DFT results

compound & symmetry & functional & remark & net magnetic moment μ [μB/atom] \\
\hline
ErCuW$_2$O$_8$ & P2/c & r2SCAN & 4f moments left out & 0.00 \\
ordered Sn$_{0.25}$Ge$_{0.5}$Si$_{0.25}$ & I-42d & HSE06 & - & 0.00 \\
Sc2SnS4 & Cmcm & r2SCAN & - & 0.00 \\
Zr$_8$Nb$_8$SnSb$_7$ & P4mm & r2SCAN & - & 0.00 \\
Zr$_{12}$Ge$_2$N$_4$PoTe & Pmm2 & r2SCAN & - & 0.00 \\
PdWO$_4$ & C2/c & r2SCAN+U & - & 0.00 \\
Ti3CuC2 & P63/mmc & r2SCAN & the magnetic order is undecided & 0.10 \\
Zr$_3$Pt$_2$CuInSn$_2$ & Imm2 & r2SCAN & - & 0.00 \\
Mn$_2$Co$_5$Ir$_9$ & P-6m2 & r2SCAN & - & 0.37 \\
Rb2KGaO(O2)2 & P-1 & r2SCAN & - & 0.00 \\
Ag$_2$CuReO$_4$Te & P2$_1$2$_1$2$_1$ & r2SCAN & - & 0.00 \\
RaIrAl$_4$ & Pmma & r2SCAN & - & 0.00 \\
ZrRh$_2$SnSb$_2$ & P-4m2 & r2SCAN+rVV10 & - & 0.00 \\
YScO$_3$ & Pnma & r2SCAN & - & 0.00 \\
Ag$_4$AuRu$_3$(SO$_4$)$_8$ & P-1 & r2SCAN & the magnetic order is undecided & 0.10 \\
Si6Se & I-4m2 & r2SCAN+rVV10 & - & 0.00 \\
γ-Ir$_2$Zn$_{11}$ & - & r2SCAN & - & 0.00 \\
Y$_2$Cu$_2$O$_2$(OH)SeS & R-3m & r2SCAN+rVV10 & - & 0.00 \\
P2Te3 & P21/c & HSE06+D3 & - & 0.00 \\
Mg$_{22}$SnTe$_{24}$ & Amm2 & r2SCAN & - & 0.00 \\
Hg$_2$Ti$_3$Ta$_2$O$_{13}$ & C2/c & r2SCAN+U & - & 0.00 \\
Sc4Hf3S12 & C2/m & r2SCAN+rVV10 & - & 0.00 \\
MgZrInB3 & R-3m & r2SCAN & - & 0.00 \\
LiTl5Ag4S10 & Pc & r2SCAN+rVV10 & - & 0.00 \\
K4CdAs2 & R-3m & r2SCAN & - & 0.00 \\
Ti$_2$GaGeC & Pnma & r2SCAN & - & 0.00 \\
Ta$_2$As & P4/nmm & r2SCAN & - & 0.00 \\
LaAu$_2$Ge$_2$ & I4/mmm & r2SCAN & - & 0.00 \\
Cu$_2$ZnSiO$_4$ & I-42d & HSE06 & - & 0.00 \\
Zr$_2$CuSb$_3$ & P-4m2 & r2SCAN & - & 0.00 \\
N2O4 & P21/c & r2SCAN+rVV10 & - & 0.00 \\
ordered Mg$_{0.5}$Zn$_{0.5}$O & P4/nmm & r2SCAN & - & 0.00 \\